Computed values

Formula; Space group; Theory; Shear modulus [GPa]; Young's modulus [GPa]
NiGeS; Pca21; r2SCAN meta-GGA; 86; 210
tetragonal Al3Ga2Ru4Li2; No. 139; r²SCAN+rVV10; 72; 169
beta-V2O5P; No. 141; r2SCAN meta-GGA; 96; 244
tetragonal Hf2KSb2O; No. 127; r2SCAN meta-GGA; 13; 35
trigonal Ir2SrO6; No. 162; r2SCAN meta-GGA; 41; 109
orthorhombic In20Nb7Zr; No. 25; r2SCAN meta-GGA; 60; 149
trigonal Rh5La6; No. 162; r2SCAN meta-GGA; 22; 60
tetragonal Al7Ir4Ru8Cs2Ge3Si2; No. 139; r²SCAN+rVV10; 51; 123
tetragonal Sc2Sr4O6Te; No. 139; r²SCAN+rVV10; 52; 131
ZrPdAu2; Pmmn; r2SCAN meta-GGA; 48; 131
Sc4Hf3N8; I4/mmm; r2SCAN meta-GGA; 161; 386
orthorhombic HfLu2CaSe6; No. 63; r2SCAN meta-GGA; 23; 57
monoclinic AlGa3O6; No. 8; r2SCAN meta-GGA; 87; 226
orthorhombic RhNa2N; No. 71; r2SCAN meta-GGA; 29; 74
CaMn2As2; P-3m1; r2SCAN meta-GGA; 40; 97
Li4Hg29Mn2Se32; Cmm2; r²SCAN+rVV10; 12; 32